When the TaNb$_2$W$_3$(110) surface (#123) (9.1 Å film) is calculated with HSE03 (remark: doubtful: it includes the strain energy of another functional's geometry), the surface energy is 3.02 J/m^2.

When La$_2$Pd$_6$Sn (#164) is calculated with r²SCAN, the unit-cell edge length a is 5.802 Å, the c-axis length is 6.180 Å, the density ρ is 9.540 g/cm^3, the mean nearest-neighbor separation is 2.726 Å and the closest atom–atom distance is 2.646 Å.

When a neutral Ga-on-Ca antisite defect in CaPtPdGa$_2$ (#129) (30-atom cell) is calculated with HSE06, the electronic DOS in a window of about ±0.4 eV centered on the Fermi energy is 0.332 states/eV per atom.

We ran HSE06 on the (001) surface of TiTa2W2Mo4 (C2/m) (13.4 Å film) and found that its vacuum work function is 4.74 eV.